First-principles data

Q: What does r2SCAN+rVV10 give for the reaction O-H* + MoO2Cl2 → O-MoO2Cl* + HCl at a full inhibitor layer of butanethiol (bound by BuSH + OH* → C4H9S* + H2O; 3.8 per nm²), less one molecule per cell, on hydroxylated monoclinic HfO$_2$($\bar{1}$11) surface with 2.3 terminal and 2.3 bridging OH groups per nm² (supercell area of 1.31 nm²) (remark: not checked against measurements; from a constrained structure, not a true saddle)?
A: The transition-state level, with the zero of energy at the separated reactants is -0.91 eV, the E$_{TS}$ − E$_{IS}$, with the adsorbed state as initial state (IS) is 1.09 eV and the ΔE$_{TS}$, inhibited minus uninhibited surface, each at its best site is 1.10 eV.